r2SCAN run on Ba2Pt4ZnAs3 (#115) finished: volume = 20.9 Å3/atom